Calculated properties

r2SCAN on HSE06 geometries gives Ag on Si's site in 3C-SiC (space group F-43m) (3C polytype, charge 0, spin 3/2, about Td symmetry, nucleus: Si with 4 C at 1.88 to 1.89 Å, 5.34 Å from the atom with the most spin, mean of 12 alike) (remark: the isotropic part lacks core polarization) a ²⁹Si Fermi contact term of 0.84 MHz and an axial component b of the ²⁹Si hyperfine tensor (A∥ = a + 2b) of -0.13 MHz.
HSE gives Ag on Si's site in diamond cubic Si (space group Fd-3m) (charge +1, spin 1, about Cs symmetry, nucleus: Si with 3 Si at 2.33 to 2.35 Å and 1 Ag at 2.49 Å, with the most spin) (remark: the ground state is unsure; the isotropic part lacks core polarization) a ²⁹Si Fermi contact term of -50.7 MHz and an axial component b of the ²⁹Si hyperfine tensor (A∥ = a + 2b) of -19.7 MHz.